- α-cristobalite SiO2(101) surface with 4.9 single silanol groups per nm², band of the symmetric C-H stretch of CH3 bonded to Si (3 modes per cell) at the reacting site before the step O-SiMe3* + ZrCl4 → O-ZrCl3* + SiMe3Cl (earlier: SiMe3(NMe2) binds at O-H and loses NMe2 as HNMe2), cell area 1.6 nm²: DFT (PBEsol) (remark: not checked against measurements; rough, from few k-points) total in-plane IR intensity per cell (both components added) 6.9 km/mol